First-principles data

AlMg3Y4 (R-3m, no. 166)
functional: r2SCAN
unscreened Drude plasma frequency ħω_p: 2.83 eV
minimum unscreened ħω_p over polarizations: 2.55 eV
energy of the lowest plasmon mode: 12.05 eV
total solar absorptance of an opaque surface: 46 %
T_vis of a 10 nm film: 25 %
width of the hyperbolic frequency range: 0.00 eV

BiCrO4 (P2/c, no. 13)
functional: r2SCAN+U+rVV10
d ln M/d ln V: -1.22
bulk modulus: 71.2 GPa

Au2Nb3 (I4/mmm, no. 139)
functional: r2SCAN
enthalpy of formation: -0.1 eV/atom

Ag4Ca3Ga2 (C2/m, no. 12)
functional: r2SCAN
remark: metallic, and in good metals electrons carry most of the heat
Pugh ratio (K/G): 2.43
longitudinal sound velocity: 3.82 km s⁻¹
shear wave velocity: 1.97 km s⁻¹
average acoustic velocity: 2.21 km s⁻¹
Debye temperature θD: 232 K
glass limit of κ_lat: 0.54 W/m·K